DFT results

vdW-DF-cx run on Cd3Mn3S2Se4 (#164) (remark: not the ground state) finished: density of states within about 0.4 eV of the Fermi energy = 0.374 states/eV per atom, DOS spin polarization near EF = -10.31 %, largest single-site spin moment (m_max) = 4.101 Bohr magnetons
hybrid DFT (HSE06) run on Ag3AuTeSe (#146), (0001) biaxial strain, ε = +1.6% finished: unit-cell parameter a = 7.737 Å, cell length c = 8.694 Å, crystal density = 8.038 g cm⁻³, mean nearest-neighbor separation = 2.631 Å, shortest bond length from Ag to its first coordination sphere = 2.750 Å, distance from silver to the furthest atom in its first coordination sphere = 3.163 Å
DFT (PBEsol) run on YZrCu2In2 (#187) finished: theoretical energy band gap = 0.0 eV
MS1 run on BaZn (#123), fixed BaMg cell finished: density of states within about 0.2 eV of the Fermi energy = 0.857 states/eV per atom, mean Fermi velocity ⟨vF⟩ = 5.410 10⁵ m/s
DFT (r2SCAN) run on HgAu5Cu2 (#139) finished: theoretical energy band gap = 0.0 eV
SevenNet-0+D3(BJ) (machine-learned potential) run on LiSr2PO (#123) finished: incompressibility = 59 GPa
r²SCAN+D3(BJ)-ATM run on CdCN2 (R-3m), +1% biaxial strain in the (0001) plane finished: theoretical smallest valence-to-conduction band gap at the same k-point = 2.759 eV
MS2 run on W3Ta (#223) (remark: doubtful) finished: density of states within about 0.2 eV of the Fermi energy = 0.675 states/eV per atom
DFT (r2SCAN) run on Ta2Co (I4/mcm), -2% biaxial strain in the (001) plane finished: density of states within about 0.2 eV of the Fermi energy = 0.821 states/eV per atom, E_strain = 18.36 meV/atom, average in-plane normal stress (+ tensile, − compressive) = -9.745 GPa
DFT-LDA run on MoAl2 (Cmcm) (remark: doubtful: it includes the strain energy of another functional's geometry) finished: E_f = -0.3 eV/atom
hybrid DFT (HSE06) run on AgCd2InS4 (I-42m), -4.5% biaxial strain in the (001) plane finished: theoretical smallest valence-to-conduction band gap at the same k-point = 1.724 eV, E_strain = 16.93 meV/atom, average in-plane normal stress (+ tensile, − compressive) = -2.467 GPa
DFT-LDA run on K2AlH5 (#123) finished: Debye temperature from elastic wave velocities = 458.1 K